Task: estimate the harmonic transition-state theory on r²SCAN+rVV10//rev-vdW-DF2 result for Mo(acac)2* → Mo(CH₃C(O)CC(CH₃)O)(acac)* + H* on Mo(110) (acac: acetylacetonate) (remark: the same calculation in rev-vdW-DF2 missed its lab check on barriers).
Answer: log10 of the forward rate constant in s⁻¹ (200 °C) 0.5, log10 of the forward rate constant in s⁻¹ (300 °C) 2.8, log10 of the forward rate constant in s⁻¹ (400 °C) 4.4 and log10 of the backward rate constant in s⁻¹ (300 °C, per site at unit coverages) -2.7

Q: What does harmonic transition-state theory on r²SCAN+rVV10//rev-vdW-DF2 give for the reaction Al(Me-amd)* → Al* + Me-amd* on Ru(10-15) (Me-amd: N,N'-dimethylacetamidinate) (remark: the same calculation in rev-vdW-DF2 missed its lab check on barriers)?
A: The log10 of the forward rate constant in s⁻¹ (200 °C) is 9.6, the log10 of the forward rate constant in s⁻¹ (300 °C) is 10.3, the log10 of the forward rate constant in s⁻¹ (400 °C) is 10.7 and the log10 of the backward rate constant in s⁻¹ (300 °C, per site at unit coverages) is 6.7.